1. rhombohedral WAl5 in R32, No. 155, +2.4% uniaxial strain along [1-100]: EAM (force field) (remark: doubtful: it relaxed to a cell whose proportions differ from the given one's by over 8%) strain energy E_s 1.995 meV/atom, stress along the uniaxial loading direction (positive for tension) 1.370 GPa
2. LiAlI4 in I-4, -1.5% biaxial strain in the (100) plane: r2SCAN strain energy E_s 0.841 meV/atom, mean in-plane stress σ_∥ (positive = tensile) -0.224 GPa
3. Sr2PdCu in R3m, -3% biaxial strain in the (11-20) plane: CHGNet 0.3.0 (machine-learned potential) strain energy E_s 5.205 meV/atom, mean in-plane stress σ_∥ (positive = tensile) -0.912 GPa
4. 3R-MoSe2 in R3m, +0.75% uniaxial strain along [11-20]: r2SCAN+D3(BJ) strain energy E_s 0.547 meV/atom, stress along the uniaxial loading direction (positive for tension) 1.240 GPa
5. triclinic CsVOBrCl3 in P1, No. 1, +1% biaxial strain in the (100) plane: OFR2 strain energy E_s 0.168 meV/atom, mean in-plane stress σ_∥ (positive = tensile) 0.160 GPa
6. orthorhombic alumina (Al2O3) in Cmc2_1, No. 36, +1% biaxial strain in the (001) plane: PET-OMat-S (machine-learned potential) strain energy E_s 2.264 meV/atom, mean in-plane stress σ_∥ (positive = tensile) 2.550 GPa
7. cubic calcium fluoride, -0.75% uniaxial strain along [110]: WC strain energy E_s 0.350 meV/atom, stress along the uniaxial loading direction (positive for tension) -0.744 GPa
8. alpha-tin monosulfide in Pnma, No. 62, -1% biaxial strain in the (100) plane: PBEsol (remark: doubtful: it relaxed to a cell whose proportions differ from the given one's by over 8%) strain energy E_s 1.379 meV/atom, mean in-plane stress σ_∥ (positive = tensile) -0.956 GPa
9. In5P4Sb in Imm2, -3.6% biaxial strain in the (100) plane: OFR2 strain energy E_s 27.91 meV/atom, mean in-plane stress σ_∥ (positive = tensile) -4.346 GPa
10. Ge2Si in Imm2, -4.5% uniaxial strain along [001]: optB88-vdW strain energy E_s 13.48 meV/atom, stress along the uniaxial loading direction (positive for tension) -3.976 GPa
11. rhombohedral B5P3AsSb in R3m, No. 160, +1.8% shear strain between [1-100] and [0001]: r2SCAN strain energy E_s 1.679 meV/atom, shear stress τ 2.235 GPa
12. hexagonal lithium peroxide in P6_3/mmc, No. 194, +2% biaxial strain in the (11-20) plane: BEEF-vdW strain energy E_s 2.768 meV/atom, mean in-plane stress σ_∥ (positive = tensile) 3.067 GPa
13. rhombohedral NaAg2ScCl6 in R-3, No. 148, -1% uniaxial strain along [1-100]: PET-OMat-S+D3(BJ) (machine-learned potential) strain energy E_s 0.191 meV/atom, stress along the uniaxial loading direction (positive for tension) -0.279 GPa
14. tetragonal NaAgCdGeSe4 in I-4, No. 82, +0.5% uniaxial strain along [100]: r2SCAN strain energy E_s 0.052 meV/atom, stress along the uniaxial loading direction (positive for tension) 0.122 GPa
15. trigonal W2CrSe4Te2 in P3m1, No. 156, -3.6% uniaxial strain along [0001]: LDA+U (remark: not the ground state; doubtful) strain energy E_s 4.628 meV/atom, stress along the uniaxial loading direction (positive for tension) -2.135 GPa
16. layered lithium niobite, +0.8% biaxial strain in the (11-20) plane: r2SCAN strain energy E_s 1.160 meV/atom, mean in-plane stress σ_∥ (positive = tensile) 2.891 GPa
17. Ti2Sn3S7Se3 in P3m1, +0.75% uniaxial strain along [11-20]: PET-OMAD-S+D3(BJ) (machine-learned potential) (remark: doubtful) strain energy E_s 0.438 meV/atom, stress along the uniaxial loading direction (positive for tension) 0.890 GPa
18. full-Heusler TaFe2Al in Fm-3m, No. 225, +1.6% biaxial strain in the (110) plane: PBEsol strain energy E_s 9.092 meV/atom, mean in-plane stress σ_∥ (positive = tensile) 7.207 GPa
19. 3R-MoS2 in R3m, -2.4% biaxial strain in the (0001) plane: rev-vdW-DF2 strain energy E_s 18.30 meV/atom, mean in-plane stress σ_∥ (positive = tensile) -7.045 GPa
20. tetragonal Zn4SeSPo2 in I-4, No. 82, +1% uniaxial strain along [110]: PBEsol+D3 strain energy E_s 0.463 meV/atom, stress along the uniaxial loading direction (positive for tension) 0.581 GPa
21. tetragonal Ga3P2Sb in I-4m2, No. 119, +2.4% biaxial strain in the (001) plane: r2SCAN strain energy E_s 9.601 meV/atom, mean in-plane stress σ_∥ (positive = tensile) 2.767 GPa
22. MgZn2S2Se in I-4m2, +1.5% shear strain between [110] and [001]: LDA strain energy E_s 0.477 meV/atom, shear stress τ 0.496 GPa
23. rhombohedral IGZO (InGaZnO4) in R3m, No. 160, -4.5% uniaxial strain along [11-20]: r2SCAN+D3(BJ) strain energy E_s 13.40 meV/atom, stress along the uniaxial loading direction (positive for tension) -8.382 GPa
24. BaSrAgBi in F-43m, +1.5% biaxial strain in the (111) plane: r2SCAN strain energy E_s 2.709 meV/atom, mean in-plane stress σ_∥ (positive = tensile) 0.817 GPa